Calculated properties

[LC-ωPBE-D3(BJ)/SMD//B3LYP-D4] aqueous reaction of water with the SiO2 model cluster Si(OH)F2-OSiH3 that breaks the Si–O bond, associative mechanism, in pure water, 4 extra water molecules treated explicitly (remark: this method missed its lab check; the change with temperature is unreliable): lg(k/s⁻¹) per bond from Eyring theory in pure H2O at 80 °C = 4.9, lg(k/s⁻¹) per bond from Eyring theory in pure H2O at 160 °C = 4.5